Formula & Symmetry & Case & Functional & Calculated electronic band gap [eV] \\
\hline
gold difluoride (AuF$_2$) & Cmce & +2% uniaxial strain along [001], other dimensions held & LDA (VWN) & 0.00 \\